{"formula": "Zn3BeSe4", "sg": "P-43m", "case": "temperature: 300, grain: 20, mass of: Be, mass: 65.4", "xc": "Boltzmann equation in r2SCAN, with Be's mass set to 65.4", "κl,avg (300 K, BTE, r2SCAN, mass of one element modified) [W/(m K)]": 15.40, "largest principal value of the r2SCAN BTE lattice thermal conductivity tensor at 300 K with the mass of one element artificially altered [W/(m K)]": 15.40, "smallest principal component of the lattice thermal conductivity tensor at 300 K from the Boltzmann transport equation with r²SCAN and a modified mass for one element [W/(m K)]": 15.40, "ratio of maximum to minimum directional lattice thermal conductivity at 300 K from the Boltzmann transport equation with r2SCAN and an altered atomic mass for one element": 1.00, "orientationally averaged lattice thermal conductivity κl at 300 K with monoisotopic elements and mass substitution on one species (Peierls–Boltzmann equation, r2SCAN) [W/(m K)]": 16.25, "mean relative phonon linewidth at 300 K (BTE, r2SCAN, one element's mass changed) [%]": 0.72}
{"formula": "MgBe2Te3", "sg": "Cc", "case": "temperature: 300, mass of: Be, mass: 65.0", "xc": "Boltzmann equation in r2SCAN+rVV10, with Be's mass set to 65", "κl,avg (300 K, BTE, r2SCAN, mass of one element modified) [W/(m K)]": 10.21, "largest principal value of the r2SCAN BTE lattice thermal conductivity tensor at 300 K with the mass of one element artificially altered [W/(m K)]": 10.84, "smallest principal component of the lattice thermal conductivity tensor at 300 K from the Boltzmann transport equation with r²SCAN and a modified mass for one element [W/(m K)]": 9.82, "ratio of maximum to minimum directional lattice thermal conductivity at 300 K from the Boltzmann transport equation with r2SCAN and an altered atomic mass for one element": 1.10, "orientationally averaged lattice thermal conductivity κl at 300 K with monoisotopic elements and mass substitution on one species (Peierls–Boltzmann equation, r2SCAN) [W/(m K)]": 10.50, "mean relative phonon linewidth at 300 K (BTE, r2SCAN, one element's mass changed) [%]": 0.60}
{"formula": "Li2Ba2ThS5", "sg": "C2/m", "case": "temperature: 300, mass of: Li, mass: 63.5", "xc": "Boltzmann equation in r2SCAN+rVV10, with Li's mass set to 63.5", "κl,avg (300 K, BTE, r2SCAN, mass of one element modified) [W/(m K)]": 1.82, "largest principal value of the r2SCAN BTE lattice thermal conductivity tensor at 300 K with the mass of one element artificially altered [W/(m K)]": 2.77, "smallest principal component of the lattice thermal conductivity tensor at 300 K from the Boltzmann transport equation with r²SCAN and a modified mass for one element [W/(m K)]": 1.19, "ratio of maximum to minimum directional lattice thermal conductivity at 300 K from the Boltzmann transport equation with r2SCAN and an altered atomic mass for one element": 2.33, "orientationally averaged lattice thermal conductivity κl at 300 K with monoisotopic elements and mass substitution on one species (Peierls–Boltzmann equation, r2SCAN) [W/(m K)]": 1.85, "mean relative phonon linewidth at 300 K (BTE, r2SCAN, one element's mass changed) [%]": 2.89}
{"formula": "MgSnAsP", "sg": "I2_12_12_1", "case": "temperature: 300, mass of: P, mass: 74.9", "xc": "Boltzmann equation in r2SCAN, with P's mass set to 74.9", "κl,avg (300 K, BTE, r2SCAN, mass of one element modified) [W/(m K)]": 15.07, "largest principal value of the r2SCAN BTE lattice thermal conductivity tensor at 300 K with the mass of one element artificially altered [W/(m K)]": 15.89, "smallest principal component of the lattice thermal conductivity tensor at 300 K from the Boltzmann transport equation with r²SCAN and a modified mass for one element [W/(m K)]": 14.26, "ratio of maximum to minimum directional lattice thermal conductivity at 300 K from the Boltzmann transport equation with r2SCAN and an altered atomic mass for one element": 1.11, "orientationally averaged lattice thermal conductivity κl at 300 K with monoisotopic elements and mass substitution on one species (Peierls–Boltzmann equation, r2SCAN) [W/(m K)]": 15.40, "mean relative phonon linewidth at 300 K (BTE, r2SCAN, one element's mass changed) [%]": 0.62}
{"formula": "Fe2TiSi", "sg": "Fm-3m", "case": "temperature: 300, mass of: Si, mass: 119.0", "xc": "Boltzmann equation in r2SCAN, with Si's mass set to 119", "κl,avg (300 K, BTE, r2SCAN, mass of one element modified) [W/(m K)]": 32.11, "largest principal value of the r2SCAN BTE lattice thermal conductivity tensor at 300 K with the mass of one element artificially altered [W/(m K)]": 32.11, "smallest principal component of the lattice thermal conductivity tensor at 300 K from the Boltzmann transport equation with r²SCAN and a modified mass for one element [W/(m K)]": 32.11, "ratio of maximum to minimum directional lattice thermal conductivity at 300 K from the Boltzmann transport equation with r2SCAN and an altered atomic mass for one element": 1.00, "orientationally averaged lattice thermal conductivity κl at 300 K with monoisotopic elements and mass substitution on one species (Peierls–Boltzmann equation, r2SCAN) [W/(m K)]": 35.41, "mean relative phonon linewidth at 300 K (BTE, r2SCAN, one element's mass changed) [%]": 0.30}
{"formula": "AgCu2TaSe4", "sg": "P-42m", "case": "temperature: 300, mass of: Se, mass: 127.0", "xc": "Boltzmann equation in r2SCAN+rVV10, with Se's mass set to 127", "κl,avg (300 K, BTE, r2SCAN, mass of one element modified) [W/(m K)]": 3.17, "largest principal value of the r2SCAN BTE lattice thermal conductivity tensor at 300 K with the mass of one element artificially altered [W/(m K)]": 3.61, "smallest principal component of the lattice thermal conductivity tensor at 300 K from the Boltzmann transport equation with r²SCAN and a modified mass for one element [W/(m K)]": 2.29, "ratio of maximum to minimum directional lattice thermal conductivity at 300 K from the Boltzmann transport equation with r2SCAN and an altered atomic mass for one element": 1.58, "orientationally averaged lattice thermal conductivity κl at 300 K with monoisotopic elements and mass substitution on one species (Peierls–Boltzmann equation, r2SCAN) [W/(m K)]": 3.20, "mean relative phonon linewidth at 300 K (BTE, r2SCAN, one element's mass changed) [%]": 1.80}
{"formula": "Al2SnO4F2", "sg": "Pnma", "case": "temperature: 300, mass of: Sn, mass: 72.6", "xc": "Boltzmann equation in r2SCAN, with Sn's mass set to 72.6", "κl,avg (300 K, BTE, r2SCAN, mass of one element modified) [W/(m K)]": 9.33, "largest principal value of the r2SCAN BTE lattice thermal conductivity tensor at 300 K with the mass of one element artificially altered [W/(m K)]": 10.19, "smallest principal component of the lattice thermal conductivity tensor at 300 K from the Boltzmann transport equation with r²SCAN and a modified mass for one element [W/(m K)]": 8.89, "ratio of maximum to minimum directional lattice thermal conductivity at 300 K from the Boltzmann transport equation with r2SCAN and an altered atomic mass for one element": 1.15, "orientationally averaged lattice thermal conductivity κl at 300 K with monoisotopic elements and mass substitution on one species (Peierls–Boltzmann equation, r2SCAN) [W/(m K)]": 9.42, "mean relative phonon linewidth at 300 K (BTE, r2SCAN, one element's mass changed) [%]": 1.11}
{"formula": "n = 2 Ruddlesden–Popper Sr3Ti2O7", "case": "temperature: 300, mass of: Ti, mass: 118.7", "xc": "Boltzmann equation in r2SCAN, with Ti's mass set to 118.7", "κl,avg (300 K, BTE, r2SCAN, mass of one element modified) [W/(m K)]": 4.26, "largest principal value of the r2SCAN BTE lattice thermal conductivity tensor at 300 K with the mass of one element artificially altered [W/(m K)]": 5.01, "smallest principal component of the lattice thermal conductivity tensor at 300 K from the Boltzmann transport equation with r²SCAN and a modified mass for one element [W/(m K)]": 2.75, "ratio of maximum to minimum directional lattice thermal conductivity at 300 K from the Boltzmann transport equation with r2SCAN and an altered atomic mass for one element": 1.82, "orientationally averaged lattice thermal conductivity κl at 300 K with monoisotopic elements and mass substitution on one species (Peierls–Boltzmann equation, r2SCAN) [W/(m K)]": 4.27, "mean relative phonon linewidth at 300 K (BTE, r2SCAN, one element's mass changed) [%]": 3.76}